DFT results

BaSr2FeO5 [#71], spins alternating (001) planes by SCAN+rVV10 (remark: doubtful: it includes the strain energy of another functional's geometry) => energy relative to the ferromagnetically initialized state 51.89 meV per Fe atom
LiFeI4 [P2/m], spins alternating (010) planes by MS1 (remark: doubtful: it includes the strain energy of another functional's geometry) => energy relative to the ferromagnetically initialized state -38.48 meV per Fe atom
Fe2Sn [P-3m1], spins alternating (11-20) planes by DFT-r2SCAN (remark: doubtful: it includes the strain energy of another functional's geometry) => energy relative to the ferromagnetically initialized state 140.6 meV per Fe atom
FeGaIn [Pmmm], no spin by WC (remark: doubtful: it includes the strain energy of another functional's geometry) => energy relative to the ferromagnetically initialized state 7.83 meV per Fe atom
Sr3LaTa2Fe2O12 [#1], no spin by BEEF-vdW (remark: doubtful: it includes the strain energy of another functional's geometry) => energy relative to the ferromagnetically initialized state 730.4 meV per Fe atom
iron digermanide (FeGe2) [#123], spins alternating (001) planes by WC (remark: doubtful: it includes the strain energy of another functional's geometry) => energy relative to the ferromagnetically initialized state -0.87 meV per Fe atom
Fe6In2SnSb [#187], no spin by optB88-vdW (remark: doubtful: it includes the strain energy of another functional's geometry) => energy relative to the ferromagnetically initialized state 443.2 meV per Fe atom
PtPd3Fe4 [#139], no spin by WC (remark: doubtful: it includes the strain energy of another functional's geometry) => energy relative to the ferromagnetically initialized state 778.7 meV per Fe atom